DFT results

We ran r2SCAN+rVV10 on a Co<sub>i</sub> center in alpha-GeTe (R3m) and found that its Bader charge on Co for defect charge state q = +1 is 0.29 e and its Bader charge on Co for defect charge state q = -1 is -0.16 e.
We ran r²SCAN on Co on Ge's site in GeSi3 (P-4m2) (an ordered alloy) (remark: may be far off, from a poor partition) and found that its Bader charge on Co for defect charge state q = +1 is -0.67 e and its Bader charge on Co for defect charge state q = 0 is -0.53 e.
When a top Co atom (originally bonded to 5 Cl) carrying 1 CH3 (the surface has 1 Cl fewer) on CoCl2(10-14) (1.49 nm² cell) is calculated with r2SCAN+rVV10 (remark: another spin state is close in energy), the Bader charge q of the cobalt atom is 1.17 e, the total Bader charge of the ligands is -0.44 e, the displacement of the Co atom toward the vacuum is 0.02 Å, the d<sub>min</sub>(Co–surface) is 2.34 Å and the number of remaining Co–surface bonds is 3.
We ran r2SCAN+rVV10 on the added Co atom (originally bonded to 3 Co) carrying 2 Cl and 2 CO on adatom-bearing Co(0001) (1.31 nm² slab cell) (remark: a state may be metastable) and found that its Bader charge q of the cobalt atom is 0.62 e, its total Bader charge of the ligands is -2.03 e, its displacement of the Co atom toward the vacuum is 0.28 Å, its d<sub>min</sub>(Co–surface) is 2.42 Å and its number of remaining Co–surface bonds is 3.
We ran r²SCAN on a Co<sub>i</sub> center in alpha-BeO and found that its Bader charge on Co for defect charge state q = +3 is 1.36 e, its Bader charge on Co for defect charge state q = +1 is 0.58 e, its Bader charge on Co for defect charge state q = 0 is -0.14 e, its Bader charge on Co for defect charge state q = -1 is -0.76 e, its Bader charge on Co for defect charge state q = -2 is -0.65 e and its Bader charge on Co for defect charge state q = -3 is -2.21 e.
When a Co<sub>Al</sub> center in zinc-blende AlAs is calculated with r²SCAN, the Bader charge on Co for defect charge state q = 0 is 0.53 e and the Bader charge on Co for defect charge state q = -1 is 0.58 e.
When a Co<sub>i</sub> center in beta-Ga<sub>2</sub>O<sub>3</sub> is calculated with r²SCAN, the Bader charge on Co for defect charge state q = +4 is 1.69 e, the Bader charge on Co for defect charge state q = +3 is 1.64 e, the Bader charge on Co for defect charge state q = +2 is 1.18 e, the Bader charge on Co for defect charge state q = +1 is 0.73 e and the Bader charge on Co for defect charge state q = 0 is 0.45 e.
We ran r²SCAN on a Co<sub>In</sub> center in monoclinic InAl<sub>7</sub>N<sub>8</sub> (Cm) (alloy with an ordered atomic arrangement) and found that its Bader charge on Co for defect charge state q = +2 is 1.31 e, its Bader charge on Co for defect charge state q = 0 is 1.33 e and its Bader charge on Co for defect charge state q = -1 is 1.07 e.
We ran HSE06 on Co_ad on free-standing ML 2H-MoTe<sub>2</sub> (remark: the same atoms are lower as another defect; such sites, shapes and spins missed their lab check) and found that its Co Bader charge, charge state 0 is 0.38 e, its d<sub>min</sub>(Co–Te) in charge state -1 is 2.52 Å, its Δz of Co above the outermost atomic plane (q = -1) is 1.24 Å and its Co Bader charge, charge state -1 is 0.34 e.
We ran r²SCAN on a Co<sub>i</sub> center in wurtzite GaN and found that its Bader charge on Co for defect charge state q = +2 is 0.95 e, its Bader charge on Co for defect charge state q = +1 is 0.56 e and its Bader charge on Co for defect charge state q = 0 is 0.16 e.
When a Co<sub>Hf</sub> center in monoclinic HfO<sub>2</sub> (P2<sub>1</sub>/c) is calculated with r²SCAN (remark: this charge state isn't settled), the Bader charge on Co for defect charge state q = 0 is 1.67 e.
We ran r²SCAN on a Co<sub>i</sub> center in zinc-blende BAs and found that its Bader charge on Co for defect charge state q = +1 is 0.45 e, its Bader charge on Co for defect charge state q = 0 is 0.24 e and its Bader charge on Co for defect charge state q = -1 is 0.06 e.
We ran r²SCAN on a Co<sub>Si</sub> center in 3C-SiC and found that its Bader charge on Co for defect charge state q = +1 is 0.85 e and its Bader charge on Co for defect charge state q = 0 is 0.86 e.
When Co_S defect in a free-standing 2H-WS<sub>2</sub> monolayer is calculated with HSE06 (remark: such sites, shapes and spins missed their lab check), the Co Bader charge, charge state -1 is 0.25 e.
We ran r2SCAN+rVV10 on a Co<sub>Cd</sub> center in hexagonal CdS and found that its Bader charge on Co for defect charge state q = +1 is 1.08 e and its Bader charge on Co for defect charge state q = 0 is 0.98 e.
We ran r²SCAN on a Co<sub>i</sub> center in anatase (TiO<sub>2</sub>) (remark: this charge state isn't settled) and found that its Bader charge on Co for defect charge state q = +5 is 1.67 e and its Bader charge on Co for defect charge state q = +4 is 1.68 e.
When Co on C's site in C (Fd-3m) is calculated with r²SCAN, the Bader charge on Co for defect charge state q = +1 is 0.71 e, the Bader charge on Co for defect charge state q = 0 is 0.70 e and the Bader charge on Co for defect charge state q = -2 is 0.64 e.